[HISS] Ca3Pd2Ag (P4/mmm), Au substituting for Ag, 1 in 4: density of states within about 0.4 eV of the Fermi level = 0.316 states/eV per atom
[PBEsol] HoTl3 (Pm-3m): density of states within about 0.2 eV of the Fermi level = 2.235 states/eV per atom, mean Fermi velocity = 2.139 10⁵ m/s, spin polarisation near the Fermi level = -76.39 %, largest spin moment on one atom = 3.570 μB
[r2SCAN+rVV10] BLiMgN2 (I-4m2), neutral magnesium self-interstitial, 45-atom supercell, elemental reference states (remark: doubtful: it includes the strain energy of another functional's geometry): formation energy = 2.6 eV
[PBEsol] Al3Pt4Zn (I4/mmm): formation energy = -0.9 eV per atom
[rev-vdW-DF2] ScGeTe4 (Cmc21), sheet, 1 layer: formation energy = -0.4 eV per atom
[r2SCAN] NbIr (Pnma): density of states within about 0.4 eV of the Fermi level = 0.627 states/eV per atom
[HSE06] S7SeTa3W (Cm), iodine dopant on a sulfur site (site 6 of 7), 1 of 21 replaced: density of states within about 0.4 eV of the Fermi level = 0.406 states/eV per atom
[r2SCAN] orthorhombic CaZrO3 (Pnma), Ru substituting for Zr, 1 in 8: net spin moment of the cell = 2 μB, largest spin moment on one atom = 1.275 μB